Crystal & Symmetry & Case & Method & Remark & ⁹¹Zr isotropic hyperfine coupling constant [MHz] \\
\hline
monoclinic zirconium oxide & P21/c & gold dopant on a zirconium site (AuZr), charge -2, spin 1/2, about C1 symmetry, nucleus: Zr with 7 O at 2.07 to 2.30 Å, 3.05 Å from the atom with the most spin & hybrid DFT (HSE06) & hardly checked against measurements for such a metal; the isotropic part is numerically unsure by about 3 MHz; the isotropic part lacks core polarization & 3.50 \\
HfZrO4 (hafnium zirconate) & Pc & aluminum dopant on a zirconium site paired with an interstitial hydrogen atom (Al(Zr)–H(i)), polar orthorhombic phase, Hf and Zr in alternate (001) planes, charge -1, spin 1/2, about C1 symmetry, nucleus: Zr with 7 O at 2.09 to 2.48 Å, with the most spin & hybrid DFT (HSE06) & hardly checked against measurements for such a metal; this charge is never the stable one; much of the isotropic part may be the PAW potential's error; the isotropic part is numerically unsure by about 3 MHz; the orbital term is left out, and may be large; the isotropic part lacks core polarization & 72.5 \\